Computed values

PBEsol gives the (100) surface plane of titanium nickel germanide TiNiGe (space group Pnma, no. 62) (9.3 Å film) a surface formation energy of 2.5 J/m².

PET-OMat-S (machine-learned potential) gives the (10-10) surface of δ-Al3Ni2 (space group P-3m1) (10.5 Å film) a surface formation energy of 2.2 J/m².

PBEsol predicts that the (010) surface plane of sodium silver indium sulfide Na<sub>2</sub>AgIn<sub>3</sub>S<sub>6</sub> (space group C2/m, no. 12) (17.0 Å film) has a surface formation energy of 0.5 J/m².

PBE predicts that the (10-10) surface plane of TaN (tantalum nitride) (space group P-62m, no. 189) (12.0 Å film) (remark: doubtful: it includes the strain energy of another functional's geometry) has a surface formation energy of 2.7 J/m².

r2SCAN gives the (001) surface plane of ullmannite (nickel antimony sulfide) (11.7 Å film) a surface formation energy of 0.5 J/m².

PW91 predicts that the (100) surface plane of BaSrBi intermetallic (space group Imm2, no. 44) (10.3 Å film) (remark: doubtful: it includes the strain energy of another functional's geometry) has a surface formation energy of 0.3 J/m².

r2SCAN gives the (11-20) surface plane of CoNiGe<sub>2</sub>Si<sub>2</sub> (space group R3m, no. 160) (3.9 Å film) (remark: doubtful: it includes the strain energy of another functional's geometry) a surface formation energy of 1.3 J/m².

PBE gives the (100) surface plane of orthorhombic MnCoSi (8.6 Å film) a surface formation energy of 2.2 J/m².